First-principles data

1. Cu2GaAsSe4 (space group I-42m), (100) surface, 8.5 Å film: DFT (r2SCAN) specific surface energy 0.52 J/m2